r²SCAN gives the (010) surface plane of orthorhombic perovskite lanthanum yttrium oxide an ionization energy of 5.38 eV. r²SCAN predicts that the (001) surface of RbAgIn2Zr2F16 (P-1) has an ionization energy of 7.72 eV. r²SCAN predicts that the (100) surface plane of orthorhombic aluminium telluride (Al₂Te₃) (Cmc2₁, no. 36) has an ionization energy of 6.15 eV. r2SCAN+rVV10 gives the (0001) surface plane of rhombohedral Cl1 O3 Se1 Y3 (R-3m, no. 166) an ionization energy of 6.53 eV. r2SCAN+rVV10 gives the (1-10) surface plane of triclinic O8 Se1 Si1 Sm2 (P-1, no. 2) (remark: 4f levels left out) an ionization energy of 6.89 eV. r2SCAN+U gives the (110) surface plane of cubic Al3 Mo2 O12 Y3 (Ia-3d, no. 230) an ionization energy of 4.42 eV. r2SCAN+U predicts that the (0001) surface of NiHfO3 (R-3) has an ionization energy of 5.88 eV. r2SCAN+rVV10 predicts that the (100) surface plane of orthorhombic Cd1 Li4 Te3 (C222₁, no. 20) has an ionization energy of 4.53 eV. r²SCAN gives the (10-10) surface plane of hexagonal Ga2 O7 Sc2 Zn1 (P6₃mc, no. 186) an ionization energy of 6.01 eV. r²SCAN predicts that the (0001) surface plane of trigonal Mo2 Na2 Nb4 O17 (P321, no. 150) has an ionization energy of 8.57 eV. r²SCAN predicts that the (111) surface plane of bixbyite-type Zr₂ON₂ (Ibca, no. 73) has an ionization energy of 5.21 eV. r²SCAN predicts that the (112) surface of LiZnAlSb2 (P-4m2) has an ionization energy of 4.44 eV.